Calculated properties

formula  space group  case  functional  remark  γ_surf [J/m^2]
ZnAlAsSe  Pmm2  (001) surface  r2SCAN  may be polar  0.81
La2SnSb  Cmcm  (101) surface  PBEsol  -  0.70
ZrPbO4  I4_1/a, tetragonal  (101) slab  r²SCAN+rVV10  -  1.36
ScLiSiO4  Pnma, orthorhombic  (010) slab  r²SCAN+rVV10  may be polar  1.72
cadmium orthosilicate  R-3, rhombohedral  (01-12) slab  r2SCAN  perhaps lowered by a distortion  0.83
TaLi6RbO6  R-3m, rhombohedral  (10-11) slab  r²SCAN+rVV10  may be polar  1.12
FeHf5Sb2  I4/mcm, tetragonal  (310) slab  r2SCAN  -  1.44
SnAuTi6  Pm-3, cubic  (100) slab  r2SCAN  -  1.84
ordered CdTe0.875S0.125  F-43m, cubic  (311) slab  r2SCAN  may be polar  0.50
GaZnAgSe3  Cm, monoclinic  (010) slab  r²SCAN+rVV10  -  0.43
NaInS2  R-3m  (10-14) surface  r2SCAN  -  0.34
LaGeBi  Cmcm, orthorhombic  (130) slab  r2SCAN  -  0.71
Sn5Ti3S12  Pm, monoclinic  (001) slab  r²SCAN+rVV10  -  0.25
ordered Hg0.2Zn0.8Se0.8S0.2  Imm2, orthorhombic  (110) slab  r2SCAN  -  0.52
silicon monotelluride  R3m, rhombohedral  (01-12) slab  r²SCAN+rVV10  -  0.40
Sr3MgTa2O9  P-3m1  (01-12) surface  r2SCAN  may be polar  1.72